Computed values

diniobium nitride [P-31m, No. 162], ruthenium diffusion by exchange with a vacancy, Nb-site substitutional–vacancy pair, vacancy also on the Nb site by PBEsol on r²SCAN geometries (remark: not checked against measurements; a structure wasn't relaxed in its final electronic state; activation energies built on it missed their lab check) -> migration barrier within the (001) plane 3.20 eV, upper bound on the migration barrier for three-dimensional diffusion 3.73 eV, highest saddle-point energy for solute jumps, relative to the most stable solute–vacancy pair 3.20 eV
molybdenum monocarbide [P-6m2, No. 187], migration of the molybdenum vacancy, host-atom diffusion by DFT-r2SCAN (remark: not checked against measurements; activation energies built on it missed their lab check) -> migration barrier in all three dimensions 3.09 eV
Si2N2O [Cmc21], H migration by the interstitial mechanism, path: the lowest for long-range travel along one line, charge -1 by DFT-r2SCAN (remark: not checked against measurements) -> E_mig 0.93 eV
the Si vacancy on Si-terminated CsCl-type OsSi(111), ideal cut, lowest-energy termination by RPBE (remark: the same calculation in r2SCAN missed its lab check on pure metals' adatoms; this ideal face wouldn't be stable in equilibrium) -> energy barrier to migration 0.42 eV, effective diffusion barrier, formation energy plus migration barrier, stoichiometric crystal at 300 °C 2.10 eV